Simulation summary

compound & system & theory & remark & Bader atomic charge q(Hf) in the electronic ground state [e] & Bader charge of Hf with the core hole (hole charge included) [e] \\
\hline
amorphous HfO2 with 6.7 OH per nm² & surface Hf atom (bonded to 6 O, and to Cl of the adsorbate; 3.1 Å below the adsorbate-free surface's top heavy atom) beside the adsorbed product of the step O-H* + TaCl5 → O-TaCl4* + HCl, coverage 0.84 per nm² & r²SCAN on r²SCAN+rVV10 geometries & one small patch, and a learned potential made the glass; the product may have lower forms & 2.65 & 2.79 \\